[HSE06] C-type Sc2O3, nearest-neighbor H_i–Zr_Sc pair (remark: shallow levels aren't counted): most positive stable net charge = 2 e, most negative thermodynamically stable charge state = -2 e
[r2SCAN] CaNi4Sn2 [I4/mcm, no. 140], dilute Al solute (remark: it replaces Sn; with a chemical potential of -0.72 eV for the replaced atom): heat of solution ΔH_sol from the pure element = -1.04 eV
[r2SCAN] Fe5Ga2B2 [Cmce, no. 64], (1 0 0) face, top layer Ga, then 2 Fe: m_loc of the uppermost Fe sites = 2.28 Bohr magnetons
[r2SCAN] hafnon (HfSiO4), nearest-neighbor V_O–P_Si pair: metastable trap level E_t − E_v (2+/3+) = 1.94 eV, metastable trap level E_t − E_v (+/2+) = 0.92 eV, metastable trap level E_t − E_v (0/+) = 4.95 eV, metastable acceptor ionization energy (-/0) = 4.82 eV, metastable trap level E_t − E_v (2-/-) = 5.09 eV, metastable trap level E_t − E_v (3-/2-) = 4.81 eV
[r2SCAN] BiRu2O6 [P-31m], (0001) surface, ending in Bi over 3 O and, on the other side, ending in 3 O over 2 Ru: surface energy averaged over both terminations = 0.88 J/m², tensile surface stress averaged over both faces and all in-plane directions = 0.7 N/m
[r2SCAN+rVV10 with HSE06 band edges] Sr2ZnP2 [Cmc21], interstitial Sr, in the growth that favours it most (remark: further charges may be stable): energy of formation for net charge +2 with the electron chemical potential at the VBM = 0.65 eV, energy of formation for net charge +1 with the electron chemical potential at the VBM = 1.81 eV, energy of formation for net charge 0 with the electron chemical potential at the VBM = 3.06 eV
[r2SCAN with HSE06 band edges] zircon-type ScAsO4 [I4_1/amd, no. 141], point defect H_i (remark: further charges may be stable): emission bandwidth at 300 K for hole capture by a center of charge -1 = 1.03 eV
[r2SCAN+rVV10 with HSE06 band edges] Ba2YGaTe5 [Cmc21], Mg on Ga's site, in the growth that favours it most (remark: further charges may be stable): energy of formation for net charge +1 with the electron chemical potential at the VBM = 0.54 eV, energy of formation for net charge -1 with the electron chemical potential at the VBM = 0.69 eV